Calculated properties

According to r²SCAN, an O vacancy with added H and F near the interface of amorphous SiO2 on amorphous InGaZnO4 (model 2) (1.7 Å into the amorphous SiO2 from interface 1) (remark: one site in one model; shallow levels aren't counted; the defect moves or rebonds away from this site) has a stable charge state at the VBM of amorphous InGaZnO4 of 2 e and a most stable charge state when EF lies at the CBM of a-InGaZnO4 of 0.00 e.

At the HSE level, an O-vacancy defect with NH added, near the a-Al2O3/a-InGaZnO4 heterointerface (at a depth of 2.0 Å in amorphous Al2O3 from interface 1) (remark: one site in one model; shallow levels aren't counted; includes a wider rearrangement of the stack; a charge that is stable in HSE06 wasn't tried in r2SCAN) shows a stable charge state at the VBM of amorphous InGaZnO4 of 3 e and a most stable charge state when EF lies at the CBM of a-InGaZnO4 of 0.00 e.